Calculations on Ti(CH3)Cp adsorbed on Si/Ti-terminated Ti5Si3(0001) with rev-vdW-DF2 (remark: this method missed its lab check; the program warned about an electronic state) yield a ΔE$_{f}$ (vs. Ti(s), CH$_{4}$(g), H$_{2}$(g)) of 3.27 eV. Calculations on the gas-phase dissociation Y(NH2)(OEt)2 → Y(NH2)(OEt) + OEt with ωB97M-V//ωB97X-D3(BJ) (remark: not checked against measurements; a structure keeps a stray imaginary mode) yield a bond cleavage energy at 0 K of 4.82 eV. Calculations on InN (P6$_{3}$mc) (B4 structure, tensile axis ∥ [10$\bar{1}$0], uniaxial stress state) with RPBE yield a σ$_{true}$ at 15% tensile strain of 19.0 GPa, a σ$_{true}$ at 17.5% tensile strain of 20.7 GPa, a σ$_{true}$ at 20% tensile strain of 21.3 GPa, a σ$_{true}$ at 22.5% tensile strain of 20.9 GPa and a σ$_{true}$ at 25% tensile strain of 4.57 GPa. With r2SCAN-D4/SMD//B3LYP-D4, we obtain for the aqueous cleavage of the Si-N bond of Si(OPO(OH)2)(OH)2-NHSiH3 (a cluster model of nitride in phosphoric acid) by HF with HCl (3 extra explicit H2O, [preassociated etchant] = 1 M, associative mechanism) (remark: this method missed its lab check; the change with temperature is unreliable; ωB97M-V's Si-N barriers are far below those from measured etch rates) a log10 of the Eyring rate constant per bond (s⁻¹) at 80 °C and 1 M preassociated etchant of 10.0.